With PET-MAD-S 1.6 (machine-learned potential), we obtain for trigonal ZnHgBe2Te4 (P3m1) a formation energy of -0.37 eV per atom.

With r²SCAN+rVV10, we obtain for monoclinic Ru2SrBaTe2O12 (C2) a formation energy of -1.75 eV per atom.

With PET-OMat-S (machine-learned potential), we obtain for hexagonal Nb4B2SnGe (P-6m2) a formation energy of -0.49 eV per atom.

With DFT (r2SCAN), we obtain for Nb4Co6GaGe (P-6m2) a formation energy of -0.20 eV per atom.

With WC, we obtain for rhombohedral ScY3O6 (R-3) (remark: doubtful: it includes the strain energy of another functional's geometry) a formation energy of -3.78 eV per atom.

With DFT-LDA, we obtain for rhombohedral MgSrSe2 (R-3m) (remark: doubtful: it includes the strain energy of another functional's geometry) a formation energy of -1.65 eV per atom.

Calculations on orthorhombic NiAlMoW5 (Pmm2) with PET-OMat-S (machine-learned potential) yield a formation energy of 0.03 eV per atom.

Calculations on FePSe (P21/c) with hybrid DFT (HSE06) yield a formation energy of -0.08 eV per atom.

Calculations on tetragonal Al5Ni2RuTi2 (P4/mmm) with MACE-MPA-0 (machine-learned potential) yield a formation energy of -0.57 eV per atom.

With OFR2, we obtain for NbMoSn4 (I4/mcm) (remark: doubtful: it includes the strain energy of another functional's geometry) a formation energy of 0.00 eV per atom.

With rev-vdW-DF2, we obtain for HfZr5GaBi2 (Amm2) (remark: doubtful: it includes the strain energy of another functional's geometry) a formation energy of -0.41 eV per atom.

Calculations on orthorhombic Sn4AuSb3 (Pmn21) with hybrid DFT (HSE06) (remark: doubtful: it includes the strain energy of another functional's geometry) yield a formation energy of 0.02 eV per atom.

Calculations on Y3WHf3N8 (R-3m) with OFR2 (remark: doubtful: it includes the strain energy of another functional's geometry) yield a formation energy of -1.73 eV per atom.

Calculations on tetragonal Ni6PdAgLa4As8 (I-42m) with DFT (r2SCAN) yield a formation energy of -0.92 eV per atom.

Calculations on tetragonal ordered Cu4Sn0.5Ge0.5 (P422) with rMS-RPBEl (remark: doubtful: it includes the strain energy of another functional's geometry) yield a formation energy of 0.14 eV per atom.

With DFT (PBEsol), we obtain for BaTlSb (P63mc) a formation energy of -0.68 eV per atom.